EAM (force field) run on FeCoPt4Ni4 (110) surface in No. 99, 7.5 Å thick finished: surface energy σ = 2.38 J/m^2
DFT (LDA) run on ScNiCu (110) surface in No. 107, 11.3 Å thick (remark: doubtful: it includes the strain energy of another functional's geometry) finished: surface energy σ = 1.53 J/m^2
HSEsol run on ZrRhAs in P-62m, (10-10) surface, 5.7 Å film (remark: doubtful: it includes the strain energy of another functional's geometry) finished: surface energy σ = 2.29 J/m^2
DFT (r2SCAN) run on Li4UO5 (110) surface in No. 87, 18.9 Å thick finished: surface energy σ = 0.59 J/m^2
SevenNet-l3i5 (machine-learned potential) run on Hf3Cr2N5 (110) surface in No. 139, 8.8 Å thick finished: surface energy σ = 1.03 J/m^2
HSE03+SOC run on TaW2Mo (110) surface in No. 225, 4.5 Å thick (remark: doubtful: it includes the strain energy of another functional's geometry) finished: surface energy σ = 3.25 J/m^2
DFT (r2SCAN) run on PtCu2 (101) surface in No. 141, 10.9 Å thick finished: surface energy σ = 2.09 J/m^2
hybrid DFT (HSE06) run on Mg2Sc3Pd4 in P-3m1, (10-10) surface, 7.9 Å film (remark: doubtful: it includes the strain energy of another functional's geometry) finished: surface energy σ = 1.30 J/m^2
r2SCAN+rVV10 run on Cd3S2Te in P3m1, (11-20) surface, 10.7 Å film finished: surface energy σ = 0.41 J/m^2
SevenNet-0 (machine-learned potential) run on Fe2Pt4Pd3 (100) surface in No. 12, 8.2 Å thick finished: surface energy σ = 1.66 J/m^2
PET-OMat-S (machine-learned potential) run on BaGa3 in P63/mmc, (10-11) surface, 14.5 Å film finished: surface energy σ = 0.49 J/m^2
DFT (r2SCAN) run on SrZnGa (11-20) surface in No. 194, 4.5 Å thick finished: surface energy σ = 0.85 J/m^2